SiGe in No. 4, Si-site Sb ($\mathrm{Sb_{Si}}$) (site 7 of 8), substituted fraction x = 1/16 by GFN1-xTB (tight binding) → computed energy of the lowest unoccupied state relative to the highest occupied state 0.000 eV
BaCd$_2$CSe in No. 156, (0001) biaxial strain ε$_∥$ = -1%, ordered-cell indexing by PBEsol+D3 → computed energy of the lowest unoccupied state relative to the highest occupied state 0.000 eV
Bi$_6$TeSe$_5$ in No. 156, neutral Se vacancy ($\mathrm{V_{Se}}$) (site 2 of 5), periodic cell with 36 atoms by PBE+D3(BJ) → computed energy of the lowest unoccupied state relative to the highest occupied state 0.000 eV
Li4Mg2SiSn in Cmm2, Bi substituting for Sn, 1 in 4 by revPBE → computed energy of the lowest unoccupied state relative to the highest occupied state 0.000 eV
Mo4SSe7 in P3m1, neutral Se-on-Mo antisite (site 1 of 4), 36-atom cell by rev-vdW-DF2 → computed energy of the lowest unoccupied state relative to the highest occupied state 0.000 eV
Ga$_3$Al$_3$AsSb$_5$ in No. 1, neutral antisite As on the Ga sublattice ($\mathrm{As_{Ga}}$) (next to 1 As and 3 Sb), periodic cell with 24 atoms by DFT-LDA → computed energy of the lowest unoccupied state relative to the highest occupied state 0.000 eV
HfSeTe, neutral antisite Te on the Se sublattice ($\mathrm{Te_{Se}}$) in a sheet, periodic cell with 48 atoms by HSE06 hybrid DFT → computed energy of the lowest unoccupied state relative to the highest occupied state 0.100 eV
Al$_3$NAs$_2$ in No. 119, As-site Si ($\mathrm{Si_{As}}$), substituted fraction x = 1/10 by r2SCAN0 → computed energy of the lowest unoccupied state relative to the highest occupied state 0.000 eV